First-principles data

At the DFT-PBE level, an In-on-Si substitution in Ge₅Si (Cm, #8) (under +1.5% of biaxial strain in the (11-20) plane ({110} on the underlying cubic axes), 1 in 4) shows a substitutional energy of 0.5 eV. At the PET-OMat-S (machine-learned potential) level, P substituting for Ge (next to 1 Pb and 3 Si) in PbSiGe2 (R3m) (1 in 14) shows a substitutional energy of 0.4 eV. At the DFT-PBEsol level, a Na-on-K substitution in ordered KTa₀.₅Nb₀.₅O₃ (Fm3̄m, #225) (1 in 6) (remark: doubtful: it includes the strain energy of another functional's geometry) shows a substitutional energy of 0.3 eV. According to DFT-PBE, a Re substitutional in body-centered cubic molybdenum (1 in 32) has a substitutional energy of 0.1 eV. At the DFT-PBEsol level, a Zr-on-Sc substitution in Cu₂ScN₂Cl (P6̄m2, #187) (1 in 4) shows a substitutional energy of -0.6 eV. According to PET-OMAD-S (machine-learned potential), a Pb-on-Al substitution (next to 4 Pt) in Al₈CuPt₃ (Cmmm, #65) (1 in 16) has a substitutional energy of 1.8 eV. According to revPBE, a Cl-on-C substitution (next to 3 Hf and 3 Zr) in ZrHf₂C₃ (P3̄m1, #164) (1 in 12) (remark: doubtful: it includes the strain energy of another functional's geometry) has a substitutional energy of 1.0 eV. At the DFT-PBE level, V substituting for Mo in WMoSe4 (P-6m2) (under -1.6% of biaxial strain in the (0001) plane, 1 in 4) (remark: doubtful: it includes the strain energy of another functional's geometry) shows a substitutional energy of 0.1 eV.